Calculated properties

According to ωB97X-D3(BJ), gaseous HfEtCl3 (name: trichloro(ethyl)hafnium) has a ZPE correction of 1.838 eV. According to ωB97X-D3(BJ), gaseous ZnH(NEt2)⁺ (doublet, cation of: (diethylamido)hydridozinc) has a ZPE correction of 3.917 eV. According to ωB97X-D3(BJ), gaseous W(C2H4)(CO)4⁻ (doublet, anion of: tetracarbonyl(ethylene)tungsten) has a ZPE correction of 2.327 eV. According to ωB97X-D3(BJ), gaseous WF2Cl2 (name: dichlorodifluorotungsten) has a ZPE correction of 0.168 eV, a lowest harmonic wavenumber ν̃_min of 74 1/cm and a harmonic wavenumber of the highest-frequency mode of 693 1/cm. According to ωB97X-D3(BJ), gaseous RuCpMe⁺ (doublet, cation of: (cyclopentadienyl)(methyl)ruthenium) has a ZPE correction of 3.282 eV. According to ωB97X-D3(BJ), gaseous Sb(NH2)2 (name: diamidoantimony) has a ZPE correction of 1.373 eV, a lowest harmonic wavenumber ν̃_min of 141 1/cm and a harmonic wavenumber of the highest-frequency mode of 3658 1/cm. According to ωB97X-D3(BJ), gaseous (SiMeCl2)2⁻ (doublet, anion of: 1,1,2,2-tetrachloro-1,2-dimethyldisilane) has a ZPE correction of 2.206 eV. According to ωB97X-D3(BJ), gaseous Al(O)Me⁻ (doublet, anion of: methyloxoaluminium) has a ZPE correction of 1.009 eV, a lowest harmonic wavenumber ν̃_min of 67 1/cm and a harmonic wavenumber of the highest-frequency mode of 3107 1/cm.